First-principles data

Task: estimate the rMGGAC result for WSi (P2_13).
Answer: DOS near EF (about ±0.2 eV) 0.529 states/eV per atom

Q: What does vdW-DF give for La3Cd2Sn2 (Immm)?
A: The DOS near EF (about ±0.2 eV) is 0.966 states/eV per atom.

Task: estimate the MS2 result for Ta3VC4 (Pm-3m).
Answer: DOS near EF (about ±0.2 eV) 0.427 states/eV per atom

Q: What does hybrid DFT (HSE06) give for Mn2Co3NiAu2N (Fmm2) (-2.25% biaxial strain in the (001) plane)?
A: The DOS near EF (about ±0.2 eV) is 0.325 states/eV per atom, the spin polarisation near the Fermi level is -45.64 % and the largest local magnetic moment (spin contribution) is 3.606 Bohr magnetons.

Q: What does DFT (PBEsol) give for Cr4Co2CAs (P-3m1) (on the lattice of Cr4Zn2CAs)?
A: The DOS near EF (about ±0.2 eV) is 1.212 states/eV per atom, the spin polarisation near the Fermi level is -0.63 %, the Voigt–Reuss–Hill shear modulus is 58.23 GPa, the polycrystalline Young's modulus (Hill) is 151.6 GPa, the elastic stiffness coefficient c11 is 198.4 GPa and the elastic stiffness coefficient c12 is 99.93 GPa.

Task: estimate the v2-sregTM result for Na2Sc2As2O (I4/mmm) (+1.2% uniaxial strain along [001]).
Answer: DOS near EF (about ±0.2 eV) 0.082 states/eV per atom

Task: estimate the DFT (r2SCAN) result for SrIn (Cmcm).
Answer: DOS near EF (about ±0.2 eV) 0.477 states/eV per atom, avg. Fermi velocity vF 5.378 10⁵ m/s, Voigt–Reuss–Hill shear modulus 19.01 GPa, polycrystalline Young's modulus (Hill) 46.80 GPa, energy relative to the R-3m phase -119.1 meV per atom and VRH Poisson's ratio 0.231

Q: What does DFT (PBEsol) give for Fe3RhPt2 (P3m1) (on the lattice of Ru3RhPt2)?
A: The DOS near EF (about ±0.2 eV) is 1.384 states/eV per atom, the spin polarisation near the Fermi level is -16.93 % and the largest local magnetic moment (spin contribution) is 2.884 Bohr magnetons.

Q: What does DFT (r2SCAN) give for Sr2Zn3Al5 (P-4m2) (-1.5% biaxial strain in the (110) plane) (remark: doubtful)?
A: The DOS near EF (about ±0.2 eV) is 0.320 states/eV per atom.

Task: estimate the OFR2 result for Ta2Ag3 (I4/mmm).
Answer: DOS near EF (about ±0.2 eV) 0.740 states/eV per atom

Q: What does r2SCAN-L give for Ni2Zn (Immm)?
A: The DOS near EF (about ±0.2 eV) is 1.244 states/eV per atom and the avg. Fermi velocity vF is 2.403 10⁵ m/s.

Task: estimate the WC result for Ta3NbRu4 (I4/mmm) (+1.6% uniaxial strain along [110]).
Answer: DOS near EF (about ±0.2 eV) 0.868 states/eV per atom

Q: What does LDA+SOC give for 1T-silicon ditelluride?
A: The DOS near EF (about ±0.2 eV) is 0.452 states/eV per atom and the avg. Fermi velocity vF is 5.329 10⁵ m/s.

Task: estimate the LDA (VWN) result for ZrMnPt2 (P4/mmm).
Answer: DOS near EF (about ±0.2 eV) 0.620 states/eV per atom, avg. Fermi velocity vF 3.866 10⁵ m/s, spin polarisation near the Fermi level -66.64 % and largest local magnetic moment (spin contribution) 2.853 Bohr magnetons

Task: estimate the LAK result for Ti2PSb (P6_3/mmc).
Answer: DOS near EF (about ±0.2 eV) 0.357 states/eV per atom

Q: What does r2SCAN+SOC give for Zr5Ru4In (P4/mmm) (remark: doubtful)?
A: The DOS near EF (about ±0.2 eV) is 0.326 states/eV per atom.